DFT results

With r2SCAN, we obtain for orthorhombic In₂Ga₄AlP₇ (space group Imm2) a volume of 21.8 Å³ per atom. With PBEsol, we obtain for trigonal Ti₂NbAl₉ (space group P3̄m1) a formation energy of -0.34 eV per atom.